ordered CdTe0.75Se0.25 in P-43m, no. 215, +1.5% (111) biaxial strain / PBE+D3(BJ) / energy difference ΔE with respect to the unstrained lattice 2.988 meV atom⁻¹ / half-trace of the in-plane stress tensor (compression negative) 0.961 GPa
Zn3PbSn2P6 in P-4m2, no. 115, (100) plane strained biaxially by -3.6%, remaining dimensions unchanged / SevenNet-l3i5 (machine-learned potential) / energy difference ΔE with respect to the unstrained lattice 28.05 meV atom⁻¹ / half-trace of the in-plane stress tensor (compression negative) -5.520 GPa
Sr3ZrTi2O9 in P-3m1, no. 164, +0.75% shear deformation between [11-20] and [0001] / PBEsol / energy difference ΔE with respect to the unstrained lattice 0.258 meV atom⁻¹ / τ 0.875 GPa
Au3Ag2Sn in C2/m, no. 12, +2.4% (001) biaxial strain / LDA (remark: doubtful) / energy difference ΔE with respect to the unstrained lattice 14.32 meV atom⁻¹
ordered Hf0.25Ti0.75O2 in Cmmm, no. 65, -0.75% (010) biaxial strain / CHGNet 0.3.0 (machine-learned potential) / energy difference ΔE with respect to the unstrained lattice 2.128 meV atom⁻¹ / half-trace of the in-plane stress tensor (compression negative) -4.094 GPa
InP3O9 in Cc, -0.5% biaxial strain in the (001) plane / r2SCAN / energy difference ΔE with respect to the unstrained lattice 0.424 meV atom⁻¹ / half-trace of the in-plane stress tensor (compression negative) -0.634 GPa
GaB5P6 in Cm, -0.75% biaxial strain in the (001) plane / GFN1-xTB (tight binding) / energy difference ΔE with respect to the unstrained lattice 1.599 meV atom⁻¹ / half-trace of the in-plane stress tensor (compression negative) -2.532 GPa
AuTe2I in Pmma, no. 51, -3% (010) biaxial strain / r2SCAN / energy difference ΔE with respect to the unstrained lattice 11.50 meV atom⁻¹ / half-trace of the in-plane stress tensor (compression negative) -1.945 GPa
HfTiCo3GeSi3 in Pm, no. 6, +6.75% shear deformation between [010] and [001] / MACE-MPA-0 (machine-learned potential) (remark: doubtful: it relaxed to a cell whose proportions differ from the given one's by over 8%) / energy difference ΔE with respect to the unstrained lattice 13.03 meV atom⁻¹ / τ 4.479 GPa
ordered Ge0.25Si0.75O2 in Cmmm, no. 65, -0.5% (001) biaxial strain / MACE-MPA-0 (machine-learned potential) / energy difference ΔE with respect to the unstrained lattice 0.591 meV atom⁻¹ / half-trace of the in-plane stress tensor (compression negative) -2.245 GPa
w-BN in P63mc, +2% uniaxial strain along [1-100], other dimensions held / PBEsol / energy difference ΔE with respect to the unstrained lattice 6.816 meV atom⁻¹ / uniaxial stress (+ tensile, − compressive) 18.11 GPa
Mg2Cd2Se3Te in Cm, no. 8, +1.2% (001) biaxial strain / PBE+D3(BJ) / energy difference ΔE with respect to the unstrained lattice 1.238 meV atom⁻¹ / half-trace of the in-plane stress tensor (compression negative) 0.588 GPa
ThGeSe in I4/mmm, no. 139, uniaxially strained by +1.2% along [100] / r2SCAN / energy difference ΔE with respect to the unstrained lattice 1.441 meV atom⁻¹ / uniaxial stress (+ tensile, − compressive) 1.607 GPa
WMoS4, sheet, +3% uniaxial strain in its plane, at right angles to a shortest lattice vector / Stillinger-Weber (force field) / energy difference ΔE with respect to the unstrained lattice 8.363 meV atom⁻¹ / in-plane uniaxial stress (+ tensile, − compressive) 3.124 N/m
TiTaAl2 in P3m1, no. 156, -2.4% (0001) biaxial strain / EAM (force field) (remark: doubtful: it relaxed to a cell whose proportions differ from the given one's by over 8%) / energy difference ΔE with respect to the unstrained lattice 13.17 meV atom⁻¹ / half-trace of the in-plane stress tensor (compression negative) -5.441 GPa
zinc blende ZnS in F-43m, no. 216, +2% (001) biaxial strain / LDA / energy difference ΔE with respect to the unstrained lattice 4.246 meV atom⁻¹ / half-trace of the in-plane stress tensor (compression negative) 1.897 GPa